{"compound": "Ag3Lu2Ba", "space_group": "P4/mmm", "method": "PBEsol", "remark": "without LO-TO splitting", "highest-frequency Γ mode without LO–TO splitting [cm-1]": 115}
{"compound": "CuSrO6I", "space_group": "P312", "system": "-0.75% uniaxial strain along [1-100]", "method": "HSE06", "remark": "without LO-TO splitting", "highest-frequency Γ mode without LO–TO splitting [cm-1]": 736}